Computed values

## HfO2 glass, reaction Hf-O + CH3OH → Hf-OCH3 + H-O of one molecule with one Hf-O bond, at one 2.25 Å bond picked for a low product, with the attacked Hf bonded to 6 O, and the leaving O to 3 Hf at angles of 106° and 140° to the bond, in the product
r2SCAN+rVV10 results
remark: a learned potential made the glass; other bonds change too; the molecule splits at another bond first; the attacked bond doesn't fully break
Bader charge of the attacked Hf: 2.59 e
Bader charge of the leaving O: -1.33 e
Bader charge of the molecule's O: -1.27 e
Bader charge of the transferred H: 0.63 e

## amorphous Hf2Si2O5N2, reaction Hf-N + NH3 → Hf-NH2 + H-N of one molecule with one Hf-N bond, at one 2.01 Å bond picked for a low transition state and for a low product, with the attacked Hf bonded to 4 O and 2 N, and the leaving N to 2 Si and 1 Hf at angles of 121° and 138° to the bond, with the molecule beside it, before it reacts
r2SCAN+rVV10 results
remark: a learned potential made the glass; other bonds change too
Bader charge of the attacked Hf: 2.54 e
Bader charge of the leaving N: -2.10 e
Bader charge of the molecule's N: -1.32 e
Bader charge of the transferred H: 0.44 e